DFT results

TiNiC₂ [P4/nmm]
functional: DFT-PBEsol
cell volume per atom: 9 Å3/atom